DFT results

When Au2Cu4MgZn (C222) is calculated with r2SCAN+SOC (remark: doubtful: it includes the strain energy of another functional's geometry), the energy of mixing ΔE_mix (reference states: AuCu2Zn and AuCu2Mg, both in space group I-4m2) is 5.468 meV/atom.